Computed values

We ran r²SCAN on (Nb, N)-codoped HfO2 in the antipolar Pbca structure (12.5% cation and 6.25% anion substitution, respectively) (stress-free, one quasi-random Hf28Nb4O60N4 cell) (remark: not checked against measurements) and found that its relative energy (polar Pca2_1 phase = 0) is -2.9 meV per formula unit.

We ran GGA-PBEsol on the antipolar Pbca phase of ZrO2 with Sc and Nb substituted on 3.12% and 3.12% of the cation sites, respectively (stress-free, one quasi-random Zr30ScNbO64 cell) (remark: not checked against measurements) and found that its relative energy (polar Pca2_1 phase = 0) is -11.0 meV per formula unit.

When nonpolar orthorhombic Pbcn HfO2 co-doped with 6.25 cat.% Al and 3.12 cat.% Ti and charge-compensated by vacancies on 1.56% of the oxygen sites (stress-free, one quasi-random Hf29Al2TiO63 cell) is calculated with HSE06 on r2SCAN+rVV10 geometries (remark: not checked against measurements), the relative energy (polar Pca2_1 phase = 0) is -12.2 meV per formula unit.

When monoclinic (P21/c) Hf0.5Zr0.5O2 with Ni on 9.38% of the cation sites and compensating vacancies on 4.69% of the O sites (stress-free, one quasi-random Zr15Hf14Ni3O61 cell) is calculated with r²SCAN (remark: not checked against measurements), the relative energy (polar Pca2_1 phase = 0) is -44.5 meV per formula unit.

We ran HSE06 on r2SCAN+rVV10 geometries on tetragonal (P42/nmc) Hf0.5Zr0.5O2 with Al on 12.5% of the cation sites, Si on 6.25% of the cation sites and compensating vacancies on 3.12% of the O sites (stress-free, one quasi-random Hf13Zr13Al4Si2O62 cell) (remark: the same calculation in r2SCAN+rVV10 missed its lab check; the polar phase is strongly distorted; the tetragonal cell is distorted, and is tetragonal only on average) and found that its relative energy (polar Pca2_1 phase = 0) is -112.3 meV per formula unit.

When monoclinic P21/c ZrO2 with 18.8% cation-site Al doping and 4.69% of O sites vacant for charge compensation (stress-free, one quasi-random Zr26Al6O61 cell) is calculated with r2SCAN+rVV10 (remark: not checked against measurements; the polar phase is strongly distorted), the relative energy (polar Pca2_1 phase = 0) is -66.4 meV per formula unit.

We ran r2SCAN+rVV10 on antipolar orthorhombic (Pbca) HfO2 with Ce on 12.5% of the cation sites, with the dopants filling adjacent cation planes in turn, normal to the polar phase's c axis (stress-free, Hf28Ce4O64 cell) (remark: not checked against measurements) and found that its relative energy (polar Pca2_1 phase = 0) is -15.5 meV per formula unit.

We ran GGA-PBEsol on HfO2 in the tetragonal P42/nmc structure with Sb replacing 18.8% of the cations, charge-balanced by vacancies on 4.69% of the O sites (stress-free, one quasi-random Hf26Sb6O61 cell) (remark: the same calculation in r2SCAN+rVV10 missed its lab check; the tetragonal cell is distorted, and is tetragonal only on average) and found that its relative energy (polar Pca2_1 phase = 0) is -12.9 meV per formula unit.

When HfO2 in the tetragonal P42/nmc structure with Nd replacing 6.25% of the cations, charge-balanced by vacancies on 1.56% of the O sites (stress-free, one quasi-random Hf30Nd2O63 cell) is calculated with GGA-PBEsol (remark: the same calculation in r2SCAN+rVV10 missed its lab check; the tetragonal cell is distorted, and is tetragonal only on average), the relative energy (polar Pca2_1 phase = 0) is 27.3 meV per formula unit.

When non-polar orthorhombic (Pbcn) HfO2 with Sc on 6.25% of the cation sites, compensating vacancies on 1.56% of the O sites and uncompensated vacancies on 3.12% of the O sites (stress-free, one quasi-random Hf30Sc2O61 cell) is calculated with r2SCAN+rVV10 (remark: not checked against measurements), the relative energy (polar Pca2_1 phase = 0) is 96.2 meV per formula unit.

We ran r²SCAN on monoclinic (P21/c) Hf0.5Zr0.5O2 with Al on 6.25% of the cation sites and compensating vacancies on 1.56% of the O sites (stress-free, one quasi-random Hf15Zr15Al2O63 cell) (remark: not checked against measurements) and found that its relative energy (polar Pca2_1 phase = 0) is -50.0 meV per formula unit.

We ran r²SCAN on monoclinic P21/c ZrO2 with 12.5% cation-site Bi doping and 3.12% of O sites vacant for charge compensation (stress-free, one quasi-random Zr28Bi4O62 cell) (remark: not checked against measurements; the monoclinic phase is strongly distorted) and found that its relative energy (polar Pca2_1 phase = 0) is -20.5 meV per formula unit.

We ran HSE06 on r2SCAN+rVV10 geometries on tetragonal (P42/nmc) ZrO2 with Y on 18.8% of the cation sites and compensating vacancies on 4.69% of the O sites (stress-free, one quasi-random Zr26Y6O61 cell) (remark: the same calculation in r2SCAN+rVV10 missed its lab check; the polar phase is strongly distorted; a more distorted form of the stress-free polar phase is lower; nearer to cubic than to tetragonal) and found that its relative energy (polar Pca2_1 phase = 0) is -65.3 meV per formula unit.

We ran LDA on gadolinium and titanium co-doped monoclinic Hf0.5Zr0.5O2 (P21/c) on 12.5% and 6.25% of cation sites respectively, with 3.12% of O sites vacant for charge compensation (stress-free, one quasi-random Hf13Zr13Gd4Ti2O62 cell) (remark: not checked against measurements; the polar phase is strongly distorted) and found that its relative energy (polar Pca2_1 phase = 0) is -9.8 meV per formula unit.

We ran r2SCAN+rVV10 on monoclinic P21/c HfO2 with 3.12% cation-site Ca doping and 1.56% of O sites vacant for charge compensation (stress-free, one quasi-random Hf31CaO63 cell) (remark: not checked against measurements) and found that its relative energy (polar Pca2_1 phase = 0) is -38.4 meV per formula unit.

When Pbca Hf0.5Zr0.5O2 doped with 6.25% Al on the cation sublattice, with 1.56% charge-compensating plus 3.12% uncompensated vacancies on the O sublattice (stress-free, one quasi-random Hf15Zr15Al2O61 cell) is calculated with r²SCAN (remark: not checked against measurements), the relative energy (polar Pca2_1 phase = 0) is 4.8 meV per formula unit.

When antipolar orthorhombic (Pbca) ZrO2 with Al on 3.12% of the cation sites, Ga on 3.12% of the cation sites and compensating vacancies on 1.56% of the O sites (stress-free, one quasi-random Zr30AlGaO63 cell) is calculated with LDA (remark: not checked against measurements), the relative energy (polar Pca2_1 phase = 0) is 1.8 meV per formula unit.

When P42/nmc-phase HfO2 with 6.25% Gd and 6.25% Sc cation substitution, compensated by vacancies on 3.12% of the O sites (stress-free, one quasi-random Hf28Gd2Sc2O62 cell) is calculated with HSE06 on r2SCAN+rVV10 geometries (remark: the same calculation in r2SCAN+rVV10 missed its lab check; the tetragonal cell is distorted, and is tetragonal only on average), the relative energy (polar Pca2_1 phase = 0) is -9.7 meV per formula unit.

We ran GGA-PBEsol on tetragonal (P42/nmc) HfO2 with Ta on 12.5% of the cation sites and N on 6.25% of the anion sites (stress-free, one quasi-random Hf28Ta4O60N4 cell) (remark: the same calculation in r2SCAN+rVV10 missed its lab check; the tetragonal cell is distorted, and is tetragonal only on average) and found that its relative energy (polar Pca2_1 phase = 0) is 59.2 meV per formula unit.

We ran HSE06 on r2SCAN+rVV10 geometries on antipolar orthorhombic (Pbca) HfO2 with uncompensated vacancies on 6.25% of the O sites (stress-free, Hf32O60 cell) (remark: not checked against measurements) and found that its relative energy (polar Pca2_1 phase = 0) is -13.3 meV per formula unit.

We ran LDA on HfO2 in the antipolar Pbca structure with a cation-site Ti doping level of 9.38% (stress-free, one quasi-random Hf29Ti3O64 cell) (remark: not checked against measurements) and found that its relative energy (polar Pca2_1 phase = 0) is -16.1 meV per formula unit.

We ran r²SCAN on monoclinic P21/c Hf0.5Zr0.5O2 with 12.5% cation-site Y doping and 3.12% of O sites vacant for charge compensation (stress-free, one quasi-random Hf14Zr14Y4O62 cell) (remark: not checked against measurements) and found that its relative energy (polar Pca2_1 phase = 0) is -29.3 meV per formula unit.

When Hf0.5Zr0.5O2:Gd,Ta (12.5 and 12.5 cat%, respectively) in the monoclinic P21/c phase (stress-free, one quasi-random Hf12Zr12Gd4Ta4O64 cell) is calculated with GGA-PBEsol (remark: not checked against measurements), the relative energy (polar Pca2_1 phase = 0) is -34.9 meV per formula unit.

We ran GGA-PBEsol on ZrO2 in the antipolar Pbca structure with a cation-site Ce doping level of 6.25% (stress-free, one quasi-random Zr30Ce2O64 cell) (remark: not checked against measurements) and found that its relative energy (polar Pca2_1 phase = 0) is -7.2 meV per formula unit.